Calculated properties

Ru_5/CH₃–Si(111) (one CH₃ on each top-layer Si atom), best structure from the search, no reaction with the substrate; rev-vdW-DF2 (remark: the same calculation in r2SCAN+rVV10 missed its lab check; may include a change of the surface itself; an atom lies within the surface; the lowest form lies wholly beneath the top layer; the flat form isn't level); energy per atom relative to the bulk metal 0.81 eV; binding energy per atom against free atoms (positive if bound) 6.35 eV; energy to split into adsorbed clusters of 3 and 2 atoms 2.90 eV